DFT results

lutetium and niobium co-doped ZrO2, antipolar orthorhombic phase (Pbca), at 12.5% and 12.5% of cation sites, respectively, 0 GPa, Zr24Lu4Nb4O64 quasirandom supercell, single configuration / r2SCAN+rVV10 / effective coordination number of Lu 6.8 / average bond length lav of Lu 2.229 Å / effective coordination number of Zr 6.8 / average bond length lav of Zr 2.148 Å / effective coordination number of Nb 6.6 / average bond length lav of Nb 2.048 Å
single hydrogen atom at an oxygen vacancy site in amorphous In-Ga-Zn oxide, cation ratio In:Ga:Zn = 4:1:1, avg. over sites / HSE06 + transition-state theory with r2SCAN prefactors (remark: a learned potential made the glass; not checked against measurements; in r2SCAN it would probably ionise first at some sites) / base-10 logarithm of the transition-state-theory rate (per second) for metal-bound H to hydroxyl conversion over the lowest barrier, q = +1, 100 °C -2.0 / base-10 logarithm of the transition-state-theory rate (per second) for metal-bound H to hydroxyl conversion over the lowest barrier, q = +1, 250 °C 2.2 / base-10 logarithm of the transition-state-theory rate (per second) for metal-bound H to hydroxyl conversion over the lowest barrier, q = +1, 400 °C 4.7
amorphous InGaZnO_x (In/Ga/Zn molar ratio 3/1/2), O atom (bonded to 3 In; 2.75 Å from the defect) at interstitial H (charge -1; as H on metal; nearest metals In at 1.8 Å, Zn at 1.8 Å, In at 2.8 Å, Zn at 2.8 Å and Zn at 3.0 Å) / r²SCAN (remark: such values missed their lab check; a learned potential made the glass; usually not the lowest form at this charge; includes a lasting rearrangement of the glass) / C_Q(¹⁷O) 4.98 MHz / asymmetry parameter of the nuclear quadrupole interaction 0.57
gas-phase reaction ZnH(SiH3) → Zn + SiH4 / ωB97M-V//PBE0-D3(BJ) (remark: not checked against measurements) / heat of reaction at 298 K (ΔH, negative if exothermic) -2.0 kJ/mol / Gibbs free energy of reaction at 298 K and 1 bar -29 kJ/mol / Gibbs free energy of reaction at 500 K and 1 bar -47 kJ/mol / Gibbs free energy of reaction at 700 K and 1 bar -64 kJ/mol
amorphous SiO2 with 4.1 OH per nm², band of the antisymmetric Mo-O stretch of O bonded to Mo and Si (mixed with the Si-O stretch of OH bonded to Si; one mode per cell) at the reacting site after the step O-H* + O-MoCl4* → (O)2MoCl3* + HCl (earlier: MoCl5 binds at O-H and loses Cl as HCl), 1.5 nm² cell / rev-vdW-DF2 (remark: one small patch, and a learned potential made the glass; the product may have lower forms) / mean bond length ⟨r⟩ of the stretching bonds 1.815 Å
3C-SiC (F-43m), I on C's site, charge +3, no free-carrier scattering, 1e20 defects/cm³, 300 K, relaxation-time approximation / PBEsol (partly with r2SCAN force constants) + T-matrix and Boltzmann transport (remark: the same calculation in r2SCAN missed its lab check on dopants that give free carriers; the defect's scattering is probably a little low; may not be converged in the phonon mesh; from a small supercell, whose images affect the defect strongly) / phonon frequency at 50% cumulative lattice thermal conductivity 2.6 THz / cutoff phonon mean free path for 50% accumulation of κ_lat 320 nm
elementary step CH3C* + * → CH3* + C* on Cu(111) / RPBE//rev-vdW-DF2 / intrinsic activation energy of the surface step, from the adsorbed reactant 2.53 eV
single Re atom on free-standing monolayer 1H-WSe2 with a single W vacancy / HSE06+rVV10 on r2SCAN+rVV10 geometries (remark: the same calculation in r2SCAN+rVV10 missed its lab check; a second code binds it more weakly) / binding energy at the most stable site, relative to the free atom (positive = bound) 12.36 eV
a-Ta2O5 (4.7 OH/nm²), reaction [C5H7O2]* + Ru(EtCp)2 → EtCp* + [C5H7O2]Ru(EtCp)* (Ru(EtCp)2 = bis(ethylcyclopentadienyl)ruthenium) at a full inhibitor layer of acetylacetone (enol) (bound by Hacac + OH* → C5H7O2* + H2O; 3.1 per nm²), 1.27 nm² surface unit cell / ωB97M-V//r2SCAN+rVV10 (remark: not checked against measurements; one patch of a glass that a learned potential made; the slab has a lower form) / energy change of reaction from isolated reactants to adsorbed products 2.48 eV
the gas-phase reaction ReF6 + NH3 → ReF5(NH2) + HF / CCSD(T)//PBE0-D3(BJ) (remark: not checked against measurements; spin-orbit coupling is treated only roughly; the barrier from the reactants' complex may be much higher) / Δ‡H (one step, 298 K, from separated reactants) 67.2 kJ/mol
surface reaction CCHCHCHCHC(ads) + O(ads) → CCHCHCHCC(ads) + OH(ads) on Ir(111) / RPBE//rev-vdW-DF2 / energy barrier measured from the isolated adsorbed reactants 1.64 eV
the reaction CH2C(C)C(CH2)O* → CH2CO* + CH2CC* on Ru(10-11) / rev-vdW-DF2 (remark: this method missed its lab check) / intrinsic activation energy of the surface step, from the adsorbed reactant 0.70 eV